First-principles data

We ran LAK on r2SCAN geometries on an O atom (bonded to 3 In and 1 Zn; 2.46 Å from the defect) at an O vacancy holding one H (charge -1; as H on metal; the missing O was bonded to 2 In and 1 Zn; nearest metals In at 2.0 Å, In at 2.1 Å, Zn at 2.4 Å, Ga at 2.8 Å and Ga at 2.9 Å) in a-InGaZnO4 (remark: such values missed their lab check; a learned potential made the glass; metals trap two of the electrons, and in HSE06 such forms are almost never as stable as charge +1) and found that its ¹⁷O QCC (C_Q) is -2.55 MHz.